BaAl2S4 (P4/nbm), (100) surface, 11.5 Å film
functional: HISS+SOC
ionization energy: 7.28 eV

MgNiO2 (Pmmm)
functional: HSE
calculated largest energy gap near the Fermi level: 4.736 eV
calculated HOMO-LUMO gap: 4.736 eV
max. atomic spin moment ms: 1.689 Bohr magnetons